According to DFT (LDA), Br2INbO (C2) has a computed direct band gap of 1.208 eV.

According to MS2, Al2TaZn (I4/mmm) has an E_form of -0.20 eV/atom.

At the PET-MAD-S 1.6 (machine-learned potential) level, IrY3 (Cmcm) shows a mean atomic volume of 27.3 Å3/atom.

According to rev-vdW-DF2, NbP (Pnma) has an electronic DOS in a window of about ±0.4 eV centered on the Fermi energy of 0.518 states/eV per atom.

According to HSEsol, ordered Cs0.5K2.5P (P3m1) (using the RbK5P2 cell parameters) has a computed electronic band gap of 0.77 eV.

At the vdW-DF3-opt1 level, MoReSe6Ti (Cm) (-3.6% isotropic strain within the (010) plane) shows an electronic DOS in a window of about ±0.2 eV centered on the Fermi energy of 0.255 states/eV per atom.

At the DFT-PBEsol level, Bi2FeO6Ru (C2/m) shows an electronic DOS in a window of about ±0.2 eV centered on the Fermi energy of 0.625 states/eV per atom, a spin polarisation of the electronic states near the Fermi level of -32.80 % and a largest on-site spin moment of 3.049 μ_B.

At the DFT (r2SCAN) level, Ba2CuO3 (Immm) (-0.8% isotropic strain within the (001) plane) shows an electronic DOS in a window of about ±0.2 eV centered on the Fermi energy of 0.116 states/eV per atom, a strain energy of 1.303 meV/atom and a ⟨σ∥⟩ (tension positive) of -1.301 GPa.

At the HISS level, Co6FeGe (P-6m2) (remark: doubtful: the run may have ended in a false, metastable or unconverged electronic or spin state) shows a net magnetization of 1.75 μB per atom.

According to hybrid DFT (HSE06), AgLaO8W2 (I-4) (ε_[110] = +0.5%, uniaxial) has a computed electronic band gap of 4.77 eV.

According to HSE06@PBE, Ga4Al2P3As3 (Pm) (+2.4% uniaxial strain along [100]) has a computed direct band gap of 1.896 eV.

According to rSCAN, zinc-blende CoN has an electronic DOS in a window of about ±0.2 eV centered on the Fermi energy of 0.720 states/eV per atom and an average band velocity magnitude at EF of 4.969 10⁵ m/s.